InScN2 (Cm) was studied in DFT-PBEsol, where its mean distance from the Sc site to its 4 nearest neighbours equals 2.093 Å.

monoclinic Ga2ScBN4 (Pm) was studied in DFT-PBEsol, where its mean distance from the Sc site to its 4 nearest neighbours equals 2.042 Å.